Simulation summary

Formula, Symmetry, Functional, Remark, Formation energy [eV per atom]
HfTa2V3C3, P3m1, DFT-HSE06, -, -0.61
Zr3Ti3Mn2CoPd3, Cmm2, DFT-HSE06, -, -0.19
orthorhombic WCrB2, Amm2, DFT-PBEsol, -, -0.49
orthorhombic Ru2PtNi, Pmm2, rSCAN, doubtful: it includes the strain energy of another functional's geometry, 0.02
trigonal Mg2Zn4S5Te, P3, DFT-r2SCAN, -, -1.12
rhombohedral Ti2FeB6, R-3m, DFT-PBEsol, -, -0.71
Ga4Pb, I4/m, PBEsol+D3(BJ), -, 0.03
LiLuTe2, R-3m, rSCAN, doubtful: it includes the strain energy of another functional's geometry, -1.45
rhombohedral V2IrC, R3m, DFT-r2SCAN, -, -0.63
tetragonal TaNbN, P4/nmm, PET-OMAD-S (machine-learned potential), -, -0.86
orthorhombic NiCuAl, Imm2, optB86b-vdW, -, -0.35
Cr6N, P-31m, DFT-r2SCAN, -, 0.26